Simulation summary

Pd3In (311) surface [Pm-3m, #221], film 6.0 angstroms in thickness | HSE | DOS near E_F (about ±0.2 eV): 0.297 states/eV per atom
B2 RhZn (110) surface, film 10.5 angstroms in thickness | HSE (remark: doubtful: the k-mesh, or the interpolation on it, may be too coarse) | DOS near E_F (about ±0.2 eV): 0.380 states/eV per atom
HfZrNb2Si2 (100) surface [I4mm, #107], film 5.7 angstroms in thickness | vdW-DF3-opt1 | DOS near E_F (about ±0.2 eV): 1.079 states/eV per atom
B2 LaTl | r²SCAN+SOC | DOS near E_F (about ±0.2 eV): 0.780 states/eV per atom | ⟨v_F⟩: 3.009 10⁵ m/s
Ni3InBi (11-20) surface [P-6m2, #187], film 8.5 angstroms in thickness | r²SCAN | DOS near E_F (about ±0.2 eV): 0.651 states/eV per atom
InSn3Se4 [P4/mmm], (110) surface, 14.8 Å film | r²SCAN+SOC (remark: doubtful: the k-mesh, or the interpolation on it, may be too coarse) | DOS near E_F (about ±0.2 eV): 0.230 states/eV per atom
NiTi (010) surface [Pnma, #62], film 4.1 angstroms in thickness | r²SCAN+rVV10 | DOS near E_F (about ±0.2 eV): 1.000 states/eV per atom
Sc4AsTe3 [I4/mmm] | r²SCAN | DOS near E_F (about ±0.2 eV): 0.507 states/eV per atom
Nb5In2 (100) surface [C2/m, #12], film 5.0 angstroms in thickness | GGA-PBEsol (remark: doubtful) | DOS near E_F (about ±0.2 eV): 1.224 states/eV per atom
Li2InSbSe4 (100) surface [I-4m2, #119], film 13.9 angstroms in thickness | GGA-PBEsol | DOS near E_F (about ±0.2 eV): 0.079 states/eV per atom
NbW2Mo, (010) film, ca. 9 Å thick, in the ordered crystal's own setting | HSE | DOS near E_F (about ±0.2 eV): 0.533 states/eV per atom
Ba2YS3, (10-10) film, slab thickness of about 14 Å, indexed in the ordered cell, Ba atoms nearest the surface replaced with Pb | BLYP | DOS near E_F (about ±0.2 eV): 0.411 states/eV per atom
ZrAuZn2 (110) surface [Fm-3m, #225], film 4.5 angstroms in thickness | optB88-vdW (remark: doubtful) | DOS near E_F (about ±0.2 eV): 0.730 states/eV per atom
Ta2WCo9, (0001) film, t_film ≈ 12 Å, surface ∥ parent {111}_cubic | r²SCAN | DOS near E_F (about ±0.2 eV): 1.021 states/eV per atom
Pt4AgCu5 (101) surface [P4/mmm, #123], film 8.1 angstroms in thickness | HISS | DOS near E_F (about ±0.2 eV): 0.291 states/eV per atom
ζ-V4C3 | LDA | DOS near E_F (about ±0.2 eV): 0.497 states/eV per atom